Calculated properties

Compound	Symmetry	System	Functional	Remark	Result
sinoite (Si₂N₂O)	-	N antisite on the O site, spin-polarized, total moment 2 μB at charge state +1 and 1 μB at charge state 0, not the lowest-energy structure but a metastable one at charge state 0	DD-r²SCAN	the carrier changes its orbital on the way; from an extrapolated curve; such barriers missed their lab check, and real ones can be far lower	ΔEb for hole capture, q = 0 (classical, from potential energy curves along the configuration coordinate) 0.00 eV
amorphous In-Ga mixed oxide with a molar In-to-Ga ratio of 1:5	-	Ga atom (bonded to 4 O; 3.97 Å from the defect) at an O vacancy (charge 0; the missing O was bonded to 2 In and 2 Ga; nearest metals Ga at 1.0 Å, Ga at 2.2 Å, In at 2.2 Å, In at 2.8 Å and Ga at 3.2 Å)	HSE06 on r²SCAN geometries	such values missed their lab check; a learned potential made the glass	gallium-71 quadrupolar coupling C_Q 23.5 MHz
α-AlF₃ (11-20) surface	-	reaction Al(PMe3)* + PMe3(g) → Al(PMe3)2* at a top Al atom (originally bonded to 5 F), surface area of 1.39 nm² per cell	HSE06-D3(BJ)//r²SCAN+rVV10	not checked against measurements; a state may be metastable	reaction energy for uptake of the ligand -0.14 eV
aluminum nitride AlN	-	Hf substituting for Al, charge 0, spin 1/2, about Cs symmetry, nucleus: N with 3 Al at 1.87 to 1.90 Å and 1 Hf at 2.12 Å, 2.12 Å from the atom with the most spin	DD-PBE0 on HSE06 geometries	-	a_iso(¹⁴N) 14.6 MHz; dipolar hyperfine coupling T of ¹⁴N (A∥ = A_iso + 2T) 1.36 MHz; quadrupolar coupling constant CQ for nitrogen-14 -0.81 MHz; net unpaired spin inside the atomic Voronoi polyhedron 0.034 electrons
bixbyite In₂O₃	#206	Zn substituting for In complexed with Mg substituting for In, charge -1, spin 1/2, on the In site with 6 O at a mean 2.18 Å and the In site with 6 O at a mean 2.19 Å, about C1 symmetry, nucleus: In with 6 O at 2.13 to 2.25 Å, 4.8 Å from the atom with the most spin	DD-PBE0 on HSE06 geometries	this charge is never the stable one; the isotropic part lacks core polarization	¹¹⁵In isotropic hyperfine constant -22.1 MHz; ¹¹⁵In dipolar hyperfine coupling T (A∥ = A_iso + 2T) 1.29 MHz
Si(001) 2x1 (rest of the surface covered with Cl)	-	reaction GeH3SiH3(g) → GeH2SiH3* + H* (dissociative adsorption) at the two atoms of one dimer (bare Si and bare Si), in-plane supercell area of 2.36 nm²	transition-state theory on HSE06-D3(BJ)//r²SCAN+rVV10 with a ωB97M-V cluster correction	r2SCAN+rVV10 missed its lab check on barriers	base-10 logarithm of the forward reaction rate constant (s⁻¹) from the adsorbed complex at 800 °C 10.7; base-10 logarithm of the forward reaction rate constant (s⁻¹) from the adsorbed complex at 1000 °C 11.0
amorphous Ga-Zn mixed oxide with a molar Ga-to-Zn ratio of 1:2	-	O atom (bonded to 1 Ga and 3 Zn at 1.91 to 2.12 Å), quenched structure 7, no defects	r²SCAN with semicore states	such values missed their lab check; a learned potential made the glass	nuclear quadrupole coupling constant C_Q of ¹⁷O -3.55 MHz
ferroelectric LiTaO₃	-	Pt substituting for Li	r²SCAN with HSE06 band edges	spin-orbit coupling matters here, and is left out; less sure for a partly filled d or f shell; an unsure finite-size correction; the carriers may be the host's own; a charge may not be stable; the host's gap is unsure	(+6/+5) transition level above the valence band 0.44 eV; (+6/+5) transition level below the conduction band 5.00 eV; (+5/+4) transition level above the valence band 0.60 eV; (+5/+4) transition level below the conduction band 4.84 eV; (+4/+3) transition level above the valence band 0.82 eV; (+4/+3) transition level below the conduction band 4.62 eV
aqueous OH⁻ attack breaking the Ge-O bond of GeH(SiH₃)₂-OH (SiGe cluster model)	-	1 M etchant, 3 more waters treated explicitly, associative channel	PBE0-D3(BJ)/SMD//B3LYP-D4	this method missed its lab check; the change with temperature is unreliable	log10 of the Eyring rate constant per bond (s⁻¹) at 80 °C and 1 M etchant 5.2
gaseous Si(iPr)Cl3	-	name: trichloro(isopropyl)silane	binary-encounter-Bethe (BEB) theory on G0W0 levels//ωB97X-D3(BJ)	not checked against measurements	electron energy at the peak of the ionisation cross section 70 eV
decomposition CH₃OH* → CH₃* + OH* at 1.9 (Cp) nm⁻² precoverage on Ir(111)	-	in-plane cell area 1.61 nm²	r²SCAN+rVV10//rev-vdW-DF2	the same calculation in rev-vdW-DF2 missed its lab check on clean surfaces' barriers; the layer has a lower arrangement that the search missed; it binds differently on the clean surface; the clean surface's cell may differ in width	ETS(covered) − ETS(clean), both relative to the gas phase -0.15 eV
amorphous Ga-Zn oxide (Ga:Zn = 1:1)	-	O atom (bonded to 2 Ga and 1 Zn; to 1 Ga and 2 Zn without the defect; 3.83 Å from the defect) at an O vacancy (charge +2; the missing O was bonded to 2 Ga and 1 Zn; nearest metals Ga at 2.0 Å, Ga at 2.1 Å, Zn at 2.1 Å, Ga at 2.2 Å and Ga at 3.2 Å)	LAK on r²SCAN geometries	such values missed their lab check; a learned potential made the glass; includes a lasting rearrangement of the glass	nuclear quadrupole coupling constant C_Q of ¹⁷O 5.40 MHz
C	P63/mmc	cleavage on the (11-20) plane, graphitic structure, cut between atomic planes 1.23 Å apart	r²SCAN+rVV10	not checked against measurements	rigid W_sep (both faces together, unrelaxed) 13.06 J m⁻²; critical cleavage stress σc for rigid separation 117.7 GPa; displacement jump at peak traction 0.5 Å; rigid separation energy per cut bond 5.78 eV
amorphous ZnSnO₃ network	-	reaction Sn-O + HF → Sn-F + H-O of one molecule with one Sn-O bond, attack at Sn with 6 O nearest neighbors, breaking a typical 2.04 Å bond to O, which has 2 Sn and 1 Zn neighbors and bond angles of 127° and 128° with that bond	rev-vdW-DF2 on r²SCAN+rVV10 geometries	the same calculation in r2SCAN+rVV10 missed its lab check on reaction energies; a learned potential made the glass; other bonds change too; the search is unsure in glasses with a metal; the molecule falls apart with no barrier; the attacked bond doesn't fully break; includes a lasting rearrangement of the glass	reaction energy ΔE referenced to the isolated molecule and the bare glass, negative if favorable 0.09 eV
hafnium zirconium oxide HfZrO₄	#7	Ta substituting for Hf complexed with N substituting for O, polar orthorhombic phase, Hf and Zr in alternate (001) planes, charge +1, spin 1/2, on the O site with 2 Hf and 1 Zr at a mean 2.11 Å, about C1 symmetry, nucleus: Zr with 6 O at 2.03 to 2.26 Å and 1 N at 2.28 Å, 2.28 Å from the atom with the most spin	r²SCAN on HSE06 geometries	this charge is never the stable one	net unpaired spin inside the atomic Voronoi polyhedron -0.008 electrons
hexagonal Re	#194	substitutional Cr solute on the Re site at the (0001) deformation fault (I2)	r2SCAN meta-GGA	-	magnetic moment of the chromium atom on the lattice site closest to the fault 1.88 μ_B; magnetic moment of the chromium atom at a site remote from the fault plane 2.19 μ_B